Task: estimate the a collision-limit estimate on ωB97M(2)//PBE0-D3(BJ) with Lindemann falloff result for the gas-phase reaction AlF → Al + F (remark: not checked against measurements).
Answer: lg(k_upper / s⁻¹) at 300 °C, 100 Pa of N2 -54.1

Q: What does a collision-limit estimate on PBE0-D3(BJ) with Lindemann falloff give for the gas-phase reaction Al(CH2CHCH2)Cl2 → AlCl2 + CH2CHCH2 (remark: not checked against measurements)?
A: The lg(k_upper / s⁻¹) at 300 °C, 100 Pa of N2 is -5.5.

Task: estimate the a collision-limit estimate on r2SCAN-D4//PBE0-D3(BJ) with Lindemann falloff result for the gas-phase reaction CH3CH(CH3)NCHCHNH → CH3CHNCHCHNH + CH3 (remark: not checked against measurements).
Answer: lg(k_upper / s⁻¹) at 300 °C, 100 Pa of N2 -3.8

Q: What does a collision-limit estimate on r2SCAN-D4//PBE0-D3(BJ) with Lindemann falloff give for the gas-phase reaction Al(C2H5)2Cp → Al(C2H5)Cp + C2H5 (remark: not checked against measurements)?
A: The lg(k_upper / s⁻¹) at 300 °C, 100 Pa of N2 is -4.5.

Q: What does a collision-limit estimate on PBE0-D3(BJ) with Lindemann falloff give for the gas-phase reaction TaF5 → TaF4 + F (remark: not checked against measurements)?
A: The lg(k_upper / s⁻¹) at 300 °C, 100 Pa of N2 is -33.7.

Q: What does a collision-limit estimate on PBE0-D3(BJ) with Lindemann falloff give for the gas-phase reaction Al(CH3CH(CH2)CH3)2(acac) → Al(CH3CH(CH2)CH3)(CH3CHCH2)(acac) + CH3 (acac: acetylacetonate) (remark: not checked against measurements)?
A: The lg(k_upper / s⁻¹) at 300 °C, 100 Pa of N2 is -10.2.

Task: estimate the a collision-limit estimate on ωB97M(2)//PBE0-D3(BJ) with Lindemann falloff result for the gas-phase reaction MoOF2 → MoOF + F (remark: not checked against measurements).
Answer: lg(k_upper / s⁻¹) at 300 °C, 100 Pa of N2 -34.8

Task: estimate the a collision-limit estimate on CCSD(T)//PBE0-D3(BJ) with Lindemann falloff result for the gas-phase reaction Ir(EtCp)(chd) → Ir(chd) + EtCp (chd: 1,3-cyclohexadiene) (remark: not checked against measurements).
Answer: lg(k_upper / s⁻¹) at 300 °C, 100 Pa of N2 -26.8

Q: What does a collision-limit estimate on ωB97M(2)//PBE0-D3(BJ) with Lindemann falloff give for the gas-phase reaction Nb(CH3O)5 → NbO(CH3O)4 + CH3 (remark: not checked against measurements)?
A: The lg(k_upper / s⁻¹) at 300 °C, 100 Pa of N2 is -11.6.

Task: estimate the a collision-limit estimate on CCSD(T)//PBE0-D3(BJ) with Lindemann falloff result for the gas-phase reaction Al(N(CH3)2)I2 → Al(N(CH3)2)I + I (remark: not checked against measurements).
Answer: lg(k_upper / s⁻¹) at 300 °C, 100 Pa of N2 -14.2

Task: estimate the a collision-limit estimate on ωB97M(2)//PBE0-D3(BJ) with Lindemann falloff result for the gas-phase reaction SiH3N(C(CH3)(NCH3))(CH3) → SiH3NC(CH3)(NCH3) + CH3 (remark: not checked against measurements; a species has a lower, rearranged form).
Answer: lg(k_upper / s⁻¹) at 300 °C, 100 Pa of N2 -12.8

Task: estimate the a collision-limit estimate on PBE0-D3(BJ) with Lindemann falloff result for the gas-phase reaction Co(EtCp)2 → Co(EtCp) + EtCp (remark: not checked against measurements; a ground state's spin is unsure).
Answer: lg(k_upper / s⁻¹) at 300 °C, 100 Pa of N2 -10.3